Computed values

When Ba2In2O5 (space group Pbam) is calculated with r²SCAN+U, the D_calc is 6.59 g cm⁻³ and the ΔE vs. competing phases is 17 meV/atom.

When the (11-1) surface of Cs4Li4Cu2Ga2Se5S3 (space group C2) is calculated with r²SCAN (remark: may be polar), the γ_surf is 0.38 J/m².